adsorbate-free Ta (110) facet, N atom (in H3N2; bonded to H and N, and to 2 Ta of the surface) of the adsorbed product of the step N2H4 → NHNH2* + H* (N2H4 dissociates at a bond to H), coverage 0.81 per nm²; r²SCAN ΔSCF on r²SCAN+rVV10 geometries (remark: the product may have lower forms); core-level N 1s binding energy (from the Fermi level, calibrated to one measured line): 399.22 eV